α-cristobalite SiO2(101) with 4.9 Q3 silanols (single Si-OH) per nm², reaction O-SiMe2(NMe2)* + H → O-SiMe2* + HNMe2 (ligand's removal by a hydrogen atom; following O-H* + SiMe2(NMe2)2 → O-SiMe2(NMe2)* + HNMe2; the grafted Si is bonded to one O of the surface), 1.63 nm² cell; rev-vdW-DF2//r²SCAN+rVV10 (remark: not checked against measurements; the saddle covers only part of the step); activation energy with respect to the adsorbed reactant: 0.02 eV; TS energy vs. separated reactants: -0.07 eV; energy barrier of the reverse surface reaction, from adsorbed products: 0.06 eV; overall kinetic barrier for reaction and desorption (largest cumulative climb between any state and a later one): 0.34 eV